First-principles data

Calculations on B–F bond cleavage in [B(OH)F₂-F]⁻ by OH⁻ in aqueous solution (3 further explicit waters, etchant at 1 mol/L, dissociative path) with ωB97M-V/SMD//B3LYP-D4 (remark: this method missed its lab check; continuum solvation is poor at so high a charge) yield a ΔG of the reactant complex vs. separated reactants (25 °C) of 32.1 kJ mol⁻¹, a Gibbs energy of the first transition state relative to the separated reactants (B-F breaks, 25 °C) of 80.6 kJ/mol, a Gibbs free energy of the intermediate (bond cleaved, nothing in its place) relative to the separated reactants at 25 °C of 64.5 kJ mol⁻¹, a ΔG(separated reactants → transition state 2) for forming the B–O bond at 25 °C of 83.4 kJ mol⁻¹ and a Gibbs free energy of the product complex relative to the separated reactants at 25 °C of -7.9 kJ mol⁻¹.
With rev-vdW-DF2, we obtain for the decomposition of chemisorbed or physisorbed Al(CH₃)₂F to surface-bound Al(CH₃)₂ and F on Al/Co-terminated CoAl(110) (remark: this method missed its lab check) an intrinsic activation energy of the surface step, from the adsorbed reactant of 0.50 eV and an E_a,app (from the gas-phase reactant) of -0.75 eV.
Calculations on dissociative electron attachment to gas-phase SiH(SiH₃)₂ producing SiH₃SiH⁻ and SiH₃ with r2SCAN-D4//ωB97X-D3(BJ) (remark: not checked against measurements) yield a thermodynamic threshold energy at 0 K of 0.86 eV.
With transition-state theory on r2SCAN+rVV10, we obtain for Mo(C6H6)2 adsorbed on a full inhibitor layer of aniline (bound by aniline → C6H6N* + ½ H2; 2.0 per nm²), less one molecule per cell, on W(110) (clean surface) (1.48 nm² cell, gas at 10 Pa) (remark: not checked against measurements; a structure isn't fully relaxed; with estimated vibrations) a log10 of the equilibrium site occupancy (fraction of sites) by the intact molecule at 250 °C, neglecting reactions of 0.0.
With PBEsol + Boltzmann transport, we obtain for body-centered cubic molybdenum an electron mean free path at 295 K, ρλ/ρ_ph of 11.3 nm and a current-weighted mean electron scattering length λ_mfp at 295 K of 13.0 nm.
With harmonic transition-state theory on optB88-vdW//rev-vdW-DF2, we obtain for the decomposition of chemisorbed or physisorbed AlHF₂ to surface-bound AlHF and F on Al/Rh-terminated RhAl(110) (remark: the same calculation in rev-vdW-DF2 missed its lab check on barriers; a bond is so stretched that an adsorbate may be little more than its pieces) a log10 k_b (s⁻¹ per site, unit coverages) at 300 °C of 9.8.
With LAK on r2SCAN geometries, we obtain for an O atom (bonded to 1 In, 1 Ga and 1 Zn; 2.33 Å from the defect) at interstitial H (charge +1; as a hydroxyl; nearest metals Ga at 2.3 Å, Ga at 2.5 Å, In at 3.2 Å, Ga at 3.4 Å and In at 3.5 Å) in a-InGaZnO₄ model prepared by cooling at 270 K/ps (remark: such values missed their lab check; a learned potential made the glass; includes a lasting rearrangement of the glass) an oxygen-17 quadrupolar coupling C_Q of -3.65 MHz.
Calculations on rhodium in an interstitial position (Rhᵢ) in β-trisilicon tetranitride (in its lowest form at each charge) with HSE06 (remark: not checked against measurements) yield a (0/−1) charge transition level above the VBM of 3.87 eV, a pressure coefficient of the (0/-1) transition level relative to the valence band maximum of -3 meV/GPa and a pressure coefficient of the energy separation from the (0/-1) level up to the CBM of 17 meV/GPa.
Calculations on arsenic at the oxygen position (As(O)) in tetragonal barium titanium oxide in P4mm, #99 (on the 1b site with 2 Ti neighbours at a mean 2.05 Å) with G₀W₀@r2SCAN + r2SCAN relaxation energies (remark: the perfect host is probably unstable at 0 K; a charge may not be stable; the host's gap is unsure; not converged with the cell's size; not checked against measurements) yield a (0/−1) charge transition level above the VBM of 2.23 eV.
With r2SCAN, we obtain for an O atom (bonded to 2 In and 1 Ga; 2.47 Å from the defect) at interstitial H (charge -1; as H on metal; nearest metals In at 1.9 Å, In at 2.0 Å, Ga at 2.8 Å, Ga at 3.0 Å and In at 3.5 Å) in amorphous indium gallium zinc oxide with an atomic ratio of In:Ga:Zn = 3:2:1 (remark: not checked against measurements; a learned potential made the glass; the structure isn't a minimum in HSE06; usually not the lowest form at this charge; without the cell's charged background, about 0.2 eV higher per unit of positive charge; with the core hole its sign may differ) an initial-state contribution to the O 1s binding energy shift from the average over O atoms in the defect-free film of -0.30 eV and an O 1s binding energy shift in the initial-state approximation, relative to the same atom without the defect of -0.27 eV.
With optB88-vdW//rev-vdW-DF2, we obtain for the reaction NH3* → NH2* + H* on Ru(0001) precovered with 1.9 chd per nm² (1.59 nm² cell, chd: 1,3-cyclohexadiene) (remark: not checked against measurements) a reaction energy for separately adsorbed reactants and products of -0.24 eV.
With r2SCAN+rVV10, we obtain for P42/nmc-phase HfO₂ whose cation sites are 3.12% Mg and whose O sites are 1.56% vacant, the vacancies compensating the dopant (clamped to the polar phase's (111) plane at +2% biaxial strain, in its own lowest orientation, one quasi-random Hf31MgO63 cell) (remark: the tetragonal cell is distorted, and is tetragonal only on average) a volume per cation of 33.61 Å³ and a σ_in-plane, mean (+ tensile, − compressive) of 2.2 GPa.
With r2SCAN, we obtain for the Σ3 (110) twist grain boundary in diamond-cubic Si (remark: from thin grains and few k-points, so it can be tenths of an eV off) a highest filled level measured from the bulk valence band maximum of -0.05 eV and a lowest unoccupied level relative to the bulk conduction band minimum of 0.13 eV.
With optB88-vdW//rev-vdW-DF2, we obtain for the reaction 4/9 CoAl(s) + AlH(CH3)2(g) → 2/9 Co2Al5(s) + 1/12 Al4C3(s) + 7/4 CH4(g) (remark: this method missed its lab check, putting depositions too far uphill) an electronic energy of reaction of -1.71 eV, a ΔG at 200 °C with each gas at 1 bar of -1.71 eV, a ΔG at 300 °C with each gas at 1 bar of -1.73 eV and a ΔG at 400 °C with each gas at 1 bar of -1.74 eV.
With r2SCAN+rVV10, we obtain for the etch step CH3F(g) → CH3 (on 1 O) + F (on 1 Ti) (CH3F breaking its C-F bond) on pristine (001) facet of anatase TiO₂ (1.28 nm² cell) a ZPE correction to the adsorption energy before reaction of 0.07 eV and a ZPE(product) − ZPE(separated reactants) of 0.07 eV.
With transition-state theory on RPBE//r2SCAN+rVV10, we obtain for the reaction O-Hf(MeCp)2(OMe)* + H2O → O-Hf(MeCp)(OH)(OMe)* + MeCpH (co-reactant's ligand exchange; following O-H* + Hf(MeCp)2Me(OMe) → O-Hf(MeCp)2(OMe)* + CH4; the grafted Hf is bonded to one O of the surface) on alpha-cristobalite SiO₂ (101) surface, single silanol coverage 4.9 /nm² (1.63 nm² cell) (remark: r2SCAN+rVV10 missed its lab check on barriers; a higher saddle may lie on the way) a base-10 logarithm of the rate constant (s⁻¹) at 300 °C, with the adsorbed state as the initial state of 4.9 and a base-10 logarithm of the rate constant (s⁻¹) at 400 °C, with the adsorbed state as the initial state of 6.1.
With scalar-relativistic r2SCAN, we obtain for an isolated pair of neutral Rh and Os atoms (lowest electronic state found) a gap from the lowest to the next electron configuration found with the atoms 0.4 Å apart of 0.43 eV, a gap from the lowest to the next electron configuration found with the atoms 0.45 Å apart of 0.58 eV, a gap from the lowest to the next electron configuration found with the atoms 0.5 Å apart of 0.61 eV, a gap from the lowest to the next electron configuration found with the atoms 0.6 Å apart of 0.69 eV, a gap from the lowest to the next electron configuration found with the atoms 0.7 Å apart of 0.14 eV and a gap from the lowest to the next electron configuration found with the atoms 0.8 Å apart of 0.02 eV.
With r2SCAN+rVV10, we obtain for butanethiol adsorbed on Si0.5Ge0.5(100), with OH on each dimer's Si and H on its Ge, on alternate sides of the row (1.22 nm² cell) (remark: one random arrangement of the alloy) a change in the cell's dipole moment on adsorption (positive if its positive end points outward) of 0.15 e Å, a ΔZPE for adsorption of 0.04 eV and a molar entropy of adsorption (harmonic) at 250 °C and 1 bar of -174 J/(mol K).
With optB88-vdW//rev-vdW-DF2, we obtain for dissociation of adsorbed MoO₂I₂ into MoOI₂* and O* on Si-terminated Mo₃Si(110) (remark: the same calculation in rev-vdW-DF2 missed its lab check; it probably has a faster way to split) an intrinsic activation energy of the surface step, from the adsorbed reactant of 0.72 eV and an E_a,app (from the gas-phase reactant) of -3.14 eV.
Calculations on a Zn atom (neighbours O at 2.00, 2.06, 2.13 and 2.17 Å; H at 1.85 Å; nearest metal Ga at 3.01 Å; 1.85 Å from the defect) at interstitial H (charge 0; as H on metal; nearest metals Zn at 1.9 Å, Zn at 2.5 Å, Ga at 2.5 Å, Zn at 2.7 Å and Ga at 3.0 Å) in amorphous indium gallium zinc oxide with an atomic ratio of In:Ga:Zn = 1:3:2 with r2SCAN (remark: a learned potential made the glass; the structure isn't a minimum in HSE06; this form is never the stable one in HSE06) yield a l = 0 component of the spin population in the atom's PAW augmentation sphere of -0.004 electrons, a p-orbital spin population in the atom's PAW sphere of 0.013 electrons and a d-orbital spin population in the atom's PAW sphere of 0.047 electrons.
With HSE06 on r2SCAN+rVV10 geometries, we obtain for P42/nmc-phase ZrO₂ whose cation sites are 12.5% Er and whose O sites are 3.12% vacant, the vacancies compensating the dopant (stress-free, one quasi-random Zr28Er4O62 cell) (remark: the same calculation in r2SCAN+rVV10 missed its lab check; a more distorted form of the stress-free polar phase is lower) an energy referenced to the polar Pca21 structure of -40.8 meV per formula unit.
With HISS, we obtain for interstitial O near the interface of amorphous HfO2 on amorphous In3GaZn2O8 (5.9 Å into the amorphous HfO2 from interface 1, bonded to 2 Hf + 1 O at charge +2, bonded to 3 Hf at charge -2, Fermi level at the VBM of amorphous In3GaZn2O8, against O2 molecules) (remark: one site in one model; not checked against measurements) a formation energy (q = +1) of 1.88 eV, a formation energy (q = 0) of 0.60 eV and a formation energy (q = -1) of 2.91 eV.
Calculations on Co5 cluster adsorbed on monolayer WS₂ (lowest form found, unreacted with the surface) with r2SCAN+rVV10 (remark: this method missed its lab check; rests on an intact structure that is metastable against reacting with the surface) yield a reaction energy for dissociation into adsorbed fragments of 3 and 2 atoms of 1.54 eV.
With PBEsol, we obtain for randomly distributed O interstitials in niobium disilicide (NbSi₂) in P6₂22, #180 (5.8 per 100 lattice sites) an rms displacement u_rms of atoms from their lattice sites of 0.16 Å, a largest principal strain against the perfect crystal at equal volume (in any cell, uncertain by up to 2 points) of 0.6 %, an average number of silicon atoms coordinating an interstitial of 2 and an average number of niobium atoms coordinating an interstitial of 0.2.